DFT results

Q: What does rev-vdW-DF2//r2SCAN+rVV10 give for the reaction C4H9S* + H2O → Et2S + OH* at a full inhibitor layer of diethyl sulfide (bound by Et2S → C4H9S* + ½ H2; 2.7 per nm²) on Cu(111) (clean surface) (1.48 nm² cell) (remark: r2SCAN+rVV10 missed its lab check on layers' densities and losses)?
A: The activation energy from the adsorbed state is 0.65 eV, the TS energy relative to separated reactants is 0.30 eV, the reaction energy to the adsorbed products, relative to the separated reactants is -0.77 eV, the ΔE_r for non-interacting reactants going to non-interacting products is 0.07 eV and the energy required to desorb the gaseous product is 0.83 eV.

Q: What does rev-vdW-DF2//r2SCAN+rVV10 give for the reaction C7H5O* + H2 → benzaldehyde + H* at a full inhibitor layer of benzaldehyde (bound by benzaldehyde → C7H5O* + ½ H2; 2.5 per nm²) on Ru(0001) (clean surface) (1.57 nm² cell) (remark: r2SCAN+rVV10 missed its lab check on layers' densities and losses; includes a rearrangement of the surface)?
A: The activation energy from the adsorbed state is 0.08 eV.

Q: What does ωB97M-V//r2SCAN+rVV10 give for the reaction Mo(CO)6 → Mo(CO)5* + CO on hydroxylated monoclinic HfO2(-111) surface with 2.3 terminal and 2.3 bridging OH groups per nm² (1.31 nm² cell) (remark: r2SCAN+rVV10 missed its lab check on barriers)?
A: The activation energy from the adsorbed state is 1.30 eV and the TS energy relative to separated reactants is 0.34 eV.

Q: What does ωB97M-V//r2SCAN+rVV10 give for the reaction Mo(PhEt)(PhEt·H)* + H2 → MoH(PhEt)(PhEt·H)* + H* (with that H on an atom that held the fragment) on β-Si3N4(0001) with 6.0 OH and 6.0 NH per nm², carrying the product of O-H* + Mo(PhEt)2 → O-Mo(PhEt)(PhEt·H)* (1.50 nm² cell) (remark: not checked against measurements; a lower path may exist; the reference surface relaxed to a lower form; the slab has a lower form; the surface rearranged as it relaxed)?
A: The activation energy from the adsorbed state is 1.06 eV and the TS energy relative to separated reactants is 0.97 eV.

Q: What does optB88-vdW//r2SCAN+rVV10 give for the reaction O-H* + Hf(MeCp)2Me(OMe) → O-Hf(MeCp)2Me* + MeOH (Hf(MeCp)2Me(OMe) = methoxo(methyl)bis(methylcyclopentadienyl)hafnium) on OH-functionalized 4H-SiC(0001) with one group on each top-layer Si atom (0.98 nm² cell) (remark: r2SCAN+rVV10 missed its lab check on barriers; on the hexagonally stacked one of this polytype's two terraces)?
A: The activation energy from the adsorbed state is 1.61 eV and the TS energy relative to separated reactants is 0.58 eV.

Q: What does rev-vdW-DF2//r2SCAN+rVV10 give for the reaction MoOCl4 → MoOCl3* + Cl* (opening one of the surface's Si-Si bonds) on Si(100)-(2×1) with H-Si-Si-H surface dimers (one H per dimer atom) (1.18 nm² cell) (remark: r2SCAN+rVV10 missed its lab check on barriers; a higher saddle may lie on the way; a spin crossing wasn't calculated; an electron probably moves on adsorption; an unconfirmed saddle; its electronic state is in doubt; the path was followed in a higher electronic state)?
A: The activation energy from the adsorbed state is 1.12 eV.

Task: estimate the rev-vdW-DF2//r2SCAN+rVV10 result for the reaction O-H* + ZnEt2 → O-ZnEt* + C2H6 (ZnEt2 = diethylzinc) at a full inhibitor layer of aniline (bound by aniline + OH* → C6H6N* + H2O; 4.5 per nm²), less one molecule per cell, on a-Al2O3 (7.2 OH/nm²) (1.11 nm² cell) (remark: not checked against measurements; crowded by its periodic images; one patch of a glass that a learned potential made; the slab has a lower form).
Answer: activation energy from the adsorbed state 1.01 eV

Task: estimate the HSE06-D3(BJ)//r2SCAN+rVV10 result for the reaction Ru(cymene)(chd·H)* + H2 → Ru(chd·H)(H2)* + cymene (with the co-reactant's H-H bond parted) on hydroxylated monoclinic ZrO2(-111), with 4.5 bridging OH per nm², carrying the product of O-H* + Ru(cymene)(chd) → O-Ru(cymene)(chd·H)* (1.33 nm² cell) (remark: not checked against measurements; a higher saddle may lie on the way; a lower path may exist; the saddle covers only part of the step).
Answer: activation energy from the adsorbed state 0.72 eV and TS energy relative to separated reactants 0.58 eV

Task: estimate the r2SCAN+rVV10 result for the reaction CH3S* + H2 → MeSH + H* at a full inhibitor layer of methanethiol (bound by MeSH → CH3S* + ½ H2; 6.2 per nm²) on bare TiN(100) (1.78 nm² cell) (remark: this method missed its lab check on layers' densities and losses).
Answer: activation energy from the adsorbed state 0.97 eV, TS energy relative to separated reactants 0.83 eV, reaction energy to the adsorbed products, relative to the separated reactants 0.54 eV, ΔE_r for non-interacting reactants going to non-interacting products 1.50 eV and energy required to desorb the gaseous product 0.96 eV

Task: estimate the rev-vdW-DF2//r2SCAN+rVV10 result for the reaction Ru(chd)(CO)3 → Ru(chd)(CO)2* + CO* (Ru(chd)(CO)3 = tricarbonyl(1,3-cyclohexadiene)ruthenium) on clean c-TaN(100), distorted (1.54 nm² cell) (remark: r2SCAN+rVV10 missed its lab check on barriers; a structure isn't fully relaxed; its electronic state is in doubt; the ideal slab's distortion is peculiar to this cell; the saddle may be that of another motion).
Answer: activation energy from the adsorbed state 0.69 eV and TS energy relative to separated reactants -2.05 eV

Q: What does HSE06-D3(BJ)//r2SCAN+rVV10 give for the reaction Ge-H* + MoO2Cl2 → Ge-(MoO2Cl2·H)* on Si0.5Ge0.5(100), with OH on each dimer's Si and H on its Ge, on alternate sides of the row (1.22 nm² cell) (remark: r2SCAN+rVV10 missed its lab check on barriers; a lower, reacted state exists; one random arrangement of the alloy)?
A: The activation energy from the adsorbed state is 0.77 eV.

Q: What does HSE06-D3(BJ)//r2SCAN+rVV10 give for the reaction O-[C3H9Si]* + Ni(dmap)2 → O-Ni(dmap)* + [C3H9Si]dmap (Ni(dmap)2 = bis(1-dimethylamino-2-propoxo)nickel) at a full inhibitor layer of (dimethylamino)trimethylsilane (bound by SiMe3(NMe2) + H* → SiC3H9* + C2H7N; 2.8 per nm²) on amorphous SiO2 with 4.1 OH per nm² (1.45 nm² cell) (remark: not checked against measurements; a higher saddle may lie on the way; crowded by its periodic images; one patch of a glass that a learned potential made; the slab has a lower form)?
A: The activation energy from the adsorbed state is 2.76 eV.

Task: estimate the r2SCAN+rVV10 result for the reaction C4H7O* + H2O → butanal + OH* at a full inhibitor layer of butanal (bound by butanal → C4H7O* + H*; 3.8 per nm²) on clean C54-TiSi2(001) (1.57 nm² cell) (remark: this method missed its lab check on layers' densities and losses; the saddle covers only part of the step; the slab has a lower form).
Answer: activation energy from the adsorbed state 0.16 eV and TS energy relative to separated reactants -0.36 eV

Task: estimate the r2SCAN+rVV10 result for the reaction MoO2Br* + H2 → MoHO2* + HBr on Cu2O(100) surface with 5.6 bridging OH per nm² (a model of copper's native oxide), on which O-H* + MoO2Br2 has given O-MoO2Br* + HBr, carrying that product (1.43 nm² cell) (remark: not checked against measurements).
Answer: activation energy from the adsorbed state 1.43 eV, TS energy relative to separated reactants 1.33 eV, reaction energy to the adsorbed products, relative to the separated reactants 1.11 eV, ΔE_r for non-interacting reactants going to non-interacting products 1.49 eV and energy required to desorb the gaseous product 0.38 eV

Task: estimate the optB88-vdW//r2SCAN+rVV10 result for the reaction Mo(cht)(CO)3 → C10H7MoO3* + H* (by C-H scission; Mo(cht)(CO)3 = tricarbonyl(cycloheptatriene)molybdenum) at a full inhibitor layer of butanethiol (bound by BuSH → C4H9S* + ½ H2; 6.1 per nm²) on W(110) (clean surface) (1.48 nm² cell) (remark: not checked against measurements; from a constrained structure, not a true saddle; its electronic state is in doubt; the inhibitors move aside, over an unknown barrier).
Answer: activation energy from the adsorbed state 7.87 eV

Q: What does HSE06-D3(BJ)//r2SCAN+rVV10 give for the reaction C6H11* + H2 → C6H12 + H* at a full inhibitor layer of 3-hexyne (bound by hexyne + H* → C6H11*; 2.7 per nm²) on amorphous MoO3 with 4.1 OH per nm² (a model of molybdenum's native oxide) (1.46 nm² cell) (remark: r2SCAN+rVV10 missed its lab check on layers' densities and losses; one patch of a glass that a learned potential made)?
A: The activation energy from the adsorbed state is 1.75 eV, the TS energy relative to separated reactants is 1.63 eV and the ΔE_r for non-interacting reactants going to non-interacting products is -0.22 eV.

Q: What does RPBE//r2SCAN+rVV10 give for the reaction Ru(tmm)(CO)3 → C7H5O3Ru* + H* (by C-H scission; Ru(tmm)(CO)3 = tricarbonyl(trimethylenemethane)ruthenium) on clean tungsten-terminated WC(0001) (0.88 nm² cell) (remark: r2SCAN+rVV10 missed its lab check on barriers; the adsorbed molecule has a nearly broken bond)?
A: The activation energy from the adsorbed state is 0.64 eV.

Q: What does r2SCAN+rVV10 give for the reaction O-H* + Ta(NMe2)5 → O-Ta(NMe2)4* + HNMe2 (Ta(NMe2)5 = pentakis(dimethylamido)tantalum) on OH-terminated disordered RuO2 layer on Ru(0001) at 3.8 OH/nm², modelling native ruthenium oxide (1.57 nm² cell) (remark: this method missed its lab check on barriers; a structure isn't fully relaxed; one patch of a glass that a learned potential made)?
A: The activation energy from the adsorbed state is 0.04 eV and the TS energy relative to separated reactants is -2.47 eV.